DFT results

Calculations on K2ReI3Cl3 (Fmm2) with AM05 (remark: doubtful: it includes the strain energy of another functional's geometry) yield a mixing energy relative to K2ReI6 and K2ReCl6 in the Fm-3m structure of 17.13 meV/atom.
Calculations on K2ReICl5 (I4mm) with AM05 (remark: doubtful: it includes the strain energy of another functional's geometry) yield a mixing energy relative to K2ReI6 and K2ReCl6 in the Fm-3m structure of 14.66 meV/atom.